First-principles data

We ran r2SCAN ΔSCF on r2SCAN+rVV10 geometries on a surface O atom (bonded to 2 H and Hf; accepting an H bond from O, donating 2 H bonds to O; 1.5 Å below the adsorbate-free surface's top heavy atom) beside reacted hexafluoroacetylacetone (enol) (split into C5HF6O2 (on Hf) and H (on O)) on OH-terminated amorphous HfO₂ (6.7 OH nm⁻²) (areal coverage of 0.84 per square nanometer) (remark: its lab check passed, but had no case like this; one small patch, and a learned potential made the glass; other products may be lower) and found that its O 1s core-level binding energy (CLBE, from the surface's pre-adsorption vacuum level, aligned to one measured peak) is 537.67 eV, its O 1s chemical shift referenced to the substrate's own O 1s line is 3.32 eV, its initial-state contribution to the O 1s core-level shift relative to the substrate peak is 1.78 eV and its final-state component of the O 1s CLS (referenced to the substrate line) is 1.54 eV.
When Rh on Si's site in zinc-blende SiGe (space group F-43m) (an ordered alloy, net spin 0 μB at charge +1 and 1 μB at charge 0) is calculated with r2SCAN (remark: the same atoms are lower as another defect), the generalised configuration coordinate offset ΔQ between the +1 and 0 charge states is 2.43 amu^½ Å and the largest single-atom relaxation between charge states +1 and 0 is 0.11 Å.
We ran HSE06-D3(BJ)//r2SCAN+rVV10 on the reaction OH* + aniline → NHPh* + H2O on dimerized Si(100)-(2×1) slab bearing one OH per dimer along one side of the row and one H per dimer along the other (in-plane cell area 1.18 nm²) (remark: r2SCAN+rVV10 missed its lab check on barriers) and found that its ETS − EIS, with the adsorbed state as initial state (IS) is 1.60 eV and its TS energy relative to separated reactants is 0.76 eV.
When gaseous CHBrI (name: bromoiodomethyl radical) is calculated with ωB97M-V//ωB97X-D3(BJ), the AIE is 7.92 eV.
When Si(SiH₃)(OH)₂-H + HF (Si-H cleavage in water, Si cluster model) (microsolvated by 3 extra waters, 1 mol/L etchant, associative route, not the most favorable path found) is calculated with ωB97M-V/C-PCM//B3LYP-D4 (remark: this method missed its lab check), the Gibbs free energy of activation ΔG‡ at 25 °C for the greatest climb from the reactants or any previously reached minimum is 74.2 kJ/mol.
We ran transition-state theory on r2SCAN+rVV10 (no better than guessing on published processes) on the initial uptake of MoOF4 with no inhibitor on bare ruthenium(0001) versus amorphous SiO₂, OH coverage 4.1 nm⁻² (p_precursor = 10 Pa) (remark: this method missed its lab check on sticking probabilities; first steps on ideal surfaces, not a film's selectivity; one patch of a glass that a learned potential made; the slab has a lower form; this approach missed its lab check on selectivity; uptake on Ru(0001) may be too high) and found that its log10 of the Ru(0001)/SiO₂ uptake rate ratio at 250 °C is 0.0 and its log10 of the Ru(0001)/SiO₂ uptake rate ratio at 400 °C is 0.5.
We ran dielectric-dependent range-separated hybrid r2SCAN on Zr-substitutional Ta in freestanding ML 1T-ZrSe₂ (remark: such values missed their lab check) and found that its (0/+) CTL above the VBM is 1.12 eV, its (0/+) CTL below the CBM is 0.71 eV, its ε(+1/0) − E_vac is -5.38 eV, its (-/0) CTL above the VBM is 1.47 eV, its (-/0) CTL below the CBM is 0.35 eV and its ε(0/-1) − E_vac is -5.03 eV.
We ran harmonic transition-state theory on optB88-vdW//rev-vdW-DF2 on the elementary step TiI₄* + AlH₂* → AlH₂I* + TiI₃* on the Al-terminated (110) surface of γ-TiAl (remark: the same calculation in rev-vdW-DF2 missed its lab check on barriers; an adsorbed state has a lower form, perhaps behind a barrier; the path may rise further; only an estimate, as no saddle converged) and found that its log10 of the forward rate constant in site⁻¹ s⁻¹ at 200 °C and unit coverages is 12.4, its log10 of the forward rate constant in site⁻¹ s⁻¹ at 300 °C and unit coverages is 12.3 and its log10 of the forward rate constant in site⁻¹ s⁻¹ at 400 °C and unit coverages is 12.3.
We ran harmonic transition-state theory on r2SCAN+rVV10//rev-vdW-DF2 on CH₂CHC* dissociation into CH₂* and CHC* on the Co/Si-terminated CoSi(100) surface (remark: the same calculation in rev-vdW-DF2 missed its lab check on barriers; the slab's lower magnetic state isn't used) and found that its log10 of the rate constant of the forward reaction in s⁻¹ at 200 °C is -1.9, its log10 of the rate constant of the forward reaction in s⁻¹ at 300 °C is 0.7, its log10 of the rate constant of the forward reaction in s⁻¹ at 400 °C is 2.5 and its log10 of the reverse rate coefficient in s⁻¹ per surface site at 300 °C, for unit coverages of the reacting species is 7.0.
When a C_O-N_O pair in beta-Ga₂O₃ (charge -1, at a 3-fold site of O, C1 but nearly Cs symmetry, local vibrational mode: the highest of 2) is calculated with HSE06 at r2SCAN's lattice (remark: its lab check passed, but had no case like this; may lie within the host's longitudinal optical band), the ν_harm is 834 cm^-1.
When a pseudomorphic Re overlayer on Pd(110) is calculated with RPBE (remark: the same calculation in r2SCAN+rVV10 missed its lab check on wetting; the program warned about an electronic state; the slab's magnetism may be an artefact), the incremental formation energy per atom of layer 1 vs. unstrained bulk metal (negative values indicate wetting) is 1.64 eV, the film growth energy per atom for monolayer 2, referenced to the relaxed bulk metal is -0.32 eV, the film growth energy per atom for monolayer 3, referenced to the relaxed bulk metal is -0.14 eV, the formation energy of the first monolayer per unit area, from the bulk metal and the bare substrate is 2.35 J m-2, the binding energy per atom of the first monolayer relative to free atoms (positive = bound) is 5.40 eV and the subsurface burial energy of the first monolayer, per atom (negative if burial is favored) is -1.06 eV.
We ran scalar-relativistic Hartree-Fock on an isolated Fe⁰–Fe⁰ atom pair (lowest electronic state found, unrestricted calculation) (remark: unlike r2SCAN's) and found that its number of unpaired electrons (nα − nβ) at r = 0.25 Å is 4, its number of unpaired electrons (nα − nβ) at r = 1.1 Å is 0.00, its number of unpaired electrons (nα − nβ) at r = 1.4 Å is 2, its number of unpaired electrons (nα − nβ) at r = 1.5 Å is 2, its number of unpaired electrons (nα − nβ) at r = 1.6 Å is 8 and its number of unpaired electrons (nα − nβ) at r = 1.8 Å is 8.
When monoclinic (P21/c) HfO2 with Er on 6.25% of the cation sites and compensating vacancies on 1.56% of the O sites (clamped to the polar phase's (111) plane at +2% biaxial strain, in its own lowest orientation, one quasi-random Hf30Er2O63 cell) is calculated with r2SCAN+rVV10, the average Bader charge per Er atom is 2.20 e, the average Bader charge per Hf atom is 2.71 e and the average Bader charge per O atom is -1.36 e.
We ran r2SCAN+rVV10 on a surface O atom (bonded to 3 Al, and to Hf of the adsorbate; level with the adsorbate-free surface's top heavy atom; one of 3 alike) beside intact adsorbed Hf(NEtMe)4 on clean α-Al₂O₃(0001) surface (areal coverage of 0.73 per square nanometer) and found that its O-Al bond length (min) is 1.78 Å, its distance from O to its farthest bonded Al neighbor is 1.97 Å and its r(O_surf–Hf_ads) is 2.38 Å.
When the gas-phase reaction WOF4(AsH3) → WOF4 + AsH3 is calculated with a collision-limit estimate on PBE0-D3(BJ) (remark: not checked against measurements; at the collision or kT/h limit), the upper bound on log10(k∞/s⁻¹) at 400 °C is 13.1.
When CH₃CH(CH₃)OH* dissociation to CH₃C(CH₃)OH* + H* at the (0001) surface of cobalt is calculated with harmonic transition-state theory on RPBE//rev-vdW-DF2, the log10 of the rate constant of the forward reaction in s⁻¹ at 200 °C is -0.7, the log10 of the rate constant of the forward reaction in s⁻¹ at 300 °C is 1.6, the log10 of the rate constant of the forward reaction in s⁻¹ at 400 °C is 3.3, the log10 of the reverse rate coefficient in s⁻¹ per surface site at 300 °C, for unit coverages of the reacting species is 8.0 and the log10 of the reactive sticking coefficient at 300 °C is -16.0.
When Mg on Si's site next to S on O's site in alpha-quartz SiO2 (space group P3221) (charge 0) is calculated with r2SCAN, the QTAIM charge of a single Si atom 4.4 Å away from the defect centre is 3.22 e and the QTAIM charge of a single O atom 4.5 Å away from the defect centre is -1.62 e.
When W (space group Im3̄m, #229) (one-dimensional strain normal to (100), laterally clamped) is calculated with r2SCAN, the true tensile stress σ at ε = 1.2% is 6.55 GPa, the true tensile stress σ at ε = 3% is 15.3 GPa, the true tensile stress σ at ε = 6% is 27.2 GPa, the true tensile stress σ at ε = 9% is 36.5 GPa, the true tensile stress σ at ε = 12% is 43.4 GPa and the true tensile stress σ at ε = 15% is 47.8 GPa.
We ran r2SCAN+rVV10 on monoclinic (P21/c) Hf0.5Zr0.5O2 with Ga on 6.25% of the cation sites and compensating vacancies on 1.56% of the O sites (clamped to the polar phase's (001) plane at +2% biaxial strain, in its own lowest orientation, one quasi-random Hf15Zr15Ga2O63 cell) and found that its average Bader charge per Ga atom is 2.00 e, its average Bader charge per Hf atom is 2.72 e, its average Bader charge per Zr atom is 2.68 e and its average Bader charge per O atom is -1.35 e.
When the gas-phase dissociative electron attachment e⁻ + Zn(NH2)2 → Zn(NH2) + NH2⁻ is calculated with CCSD(T)//ωB97X-D3(BJ) (remark: not checked against measurements), the minimum energy thermochemically required for the reaction at 0 K is 3.06 eV.
We ran ωB97M-V//PBE0-D3(BJ) on the gas-phase reaction CuF → Cu + F and found that its BDE_298 is 414.4 kJ/mol, its free energy change ΔG for the reaction at 298 K, 1 bar is 385 kJ/mol, its free energy change ΔG for the reaction at 500 K, 1 bar is 365 kJ/mol and its free energy change ΔG for the reaction at 700 K, 1 bar is 344 kJ/mol.
We ran r2SCAN+rVV10 on rescaled rev-vdW-DF2 geometries on Pd substituting for one Al atom at a depth of 5.8 Å in Al-terminated RuAl(100) (remark: the same calculation in rev-vdW-DF2 missed its lab check on pure metals) and found that its E_sub (Pd replacing Al, solid Pd and Al as references) is 2.50 eV.
When PdSi (space group Pnma, #62) (Pd-rich by 0.2 at.%) is calculated with r2SCAN + transition-state theory with r2SCAN vibrations (remark: this method missed its lab check on diffusion in compounds; a lower path may exist), the activation energy for net-transport (non-tracer) diffusion of whole formula units along the a axis at 300 °C is 1.34 eV, the log10 of the mass-transport (not tracer) diffusion coefficient of whole formula units in cm²/s at 100 °C along the a axis is -24.2, the log10 of the mass-transport (not tracer) diffusion coefficient of whole formula units in cm²/s at 300 °C along the a axis is -17.9, the log10 of the mass-transport (not tracer) diffusion coefficient of whole formula units in cm²/s at 400 °C along the a axis is -16.2, the a-axis Arrhenius prefactor of the formula-unit diffusivity for net mass transport, non-tracer is 7e-07 cm²/s and the Va of Df.u. parallel to the a-axis (net-transport diffusivity of whole formula units, not tracer) is -0.61 atomic volumes.
When Si–N bond rupture upon H₃PO₄ attack on the silicon nitride model compound Si(NH₂)₃-NHSi(NH₂)₃ in aqueous media (3 added explicit waters, c(etchant) = 1 mol/L, along the associative path) is calculated with PBE0-D3(BJ)/SMD//B3LYP-D4 (remark: this method missed its lab check; the change with temperature is unreliable; probably overstates the barrier, as another protonated group would leave first; ωB97M-V's Si-N barriers are far below those from measured etch rates), the log10 of the Eyring rate constant per bond (s⁻¹) at 80 °C and 1 M etchant is 8.8 and the log10 of the Eyring rate constant per bond (s⁻¹) at 160 °C and 1 M etchant is 9.5.